First-principles data

gas-phase ligand exchange Ir(EtCp)(CO)2 + AlCl3 → IrCl(CO)2 + Al(EtCp)Cl2 | ωB97X-D3(BJ) | singlet TS entropy with respect to the isolated reactants (step 1 of 2, 298 K, 1 bar) -200.5 J/(mol K) | change in zero-point energy from the free reactants to the transition state of step 1 of 2 on the singlet surface 2.0 kJ/mol
metathesis reaction MoO2Cl2 + BBr3 → MoO2BrCl + BBr2Cl in the gas phase | ωB97X-D3(BJ) | singlet TS entropy with respect to the isolated reactants (step 2 of 2, 298 K, 1 bar) -173.4 J/(mol K) | change in zero-point energy from the free reactants to the transition state of step 2 of 2 on the singlet surface 0.9 kJ/mol
gas-phase reaction CoCp2 + Si(OCH3)(OSiH3)3 → Co(CH3O)Cp + Si(OSiH3)3(cyclo[CHCHCHCHCH]), second reactant: a molecular model of a methoxy group; surface modeled: silica | ωB97X-D3(BJ) (remark: another of the model's groups binds in the highest saddle, which may lie too low; spin-contaminated) | transition-state entropy at 298 K and 1 bar (relative to the separated reactants, doublet path, step 2 of 2) -251.6 J/(mol K) | zero-point contribution to the transition-state enthalpy (relative to the separated reactants, doublet path, step 2 of 2) 8.3 kJ/mol